DFT results

compound & space group & functional & formation energy per atom [eV/atom] \\
\hline
Ba3CoC4 & C2/m & DFT-r2SCAN & -0.12 \\